DFT results

We ran transition-state theory on ωB97M-V//r2SCAN+rVV10 on dimethylbis(methylcyclopentadienyl)hafnium adsorbed on a full inhibitor layer of acetylacetone (enol) (bound by Hacac + OH* → C5H7O2* + H2O; 3.3 per nm²) on amorphous HfO2 with 6.7 OH per nm² (1.19 nm² cell) (remark: not checked against measurements; one patch of a glass that a learned potential made; with estimated vibrations) and found that its Arrhenius activation energy of molecular desorption (250 °C) is 0.71 eV, its log10 of the rate constant of molecular desorption in s⁻¹ (150 °C) is 9.8, its log10 of the rate constant of molecular desorption in s⁻¹ (250 °C) is 11.5 and its log10 of the rate constant of molecular desorption in s⁻¹ (350 °C) is 12.6.